Calculated properties

missing O atom with F added, near the boundary of amorphous HfO2 on amorphous SiO2, a-HfO2 side of interface 1, d = 2.7 Å / HSE (remark: one site in one model; this method missed its lab check) / A_iso(177Hf) of the atom with the highest spin population, q = 0 -3.1 MHz